Q: What does HSE06-D3(BJ)//r²SCAN+rVV10 give for the etch step *GaCl + Cl2(g) → *GaCl-Cl + Cl (on 1 N), where Cl is shared with Ga (Cl2 splitting its Cl-Cl bond; once the site has reacted with 1 Cl2) on clean (101̄0) surface of GaN (0.99 nm² surface cell) (remark: not checked against measurements; other bonds change too; the product is barely a minimum; the product isn't quite the equation's)?
A: The ΔE_rxn (separated reactants → product) is -2.39 eV.

Task: estimate the G0W0@ωB97X-D3(BJ)//ωB97X-D3(BJ) result for gaseous Rh(MeCp)(C4H6) (name: (butadiene)(methylcyclopentadienyl)rhodium) (remark: not checked against measurements).
Answer: ionization energy of occupied level 19, counted from the highest, degenerate levels grouped 21.3 eV, ionization energy of occupied level 20, counted from the highest, degenerate levels grouped 22.4 eV, ionization energy of occupied level 21, counted from the highest, degenerate levels grouped 23.8 eV, ionization energy of occupied level 22, counted from the highest, degenerate levels grouped 25.4 eV and ionization energy of occupied level 23, counted from the highest, degenerate levels grouped 26.9 eV